DFT results

CaV$_{2}$B$_{2}$O$_{7}$ in R$\bar{3}$c; r2SCAN meta-GGA; calculated gap between occupied and unoccupied bands at the sampled k-points (may overestimate the band gap, reported as 0 below 0.1 eV): 1.48 eV
Ba$_{2}$SrSeO$_{6}$ in R$\bar{3}$; r2SCAN meta-GGA (remark: doubtful); harmonic mean of the directional hole effective masses: 1.974 m_e